First-principles data

At the r2SCAN level, Ag5PSe4Cl2 [Amm2] shows a mean Bader charge (Ag) of 0.45 e, a mean Bader charge (P) of 0.50 e, a mean Bader charge (Se) of -0.37 e and a mean Bader charge (Cl) of -0.62 e.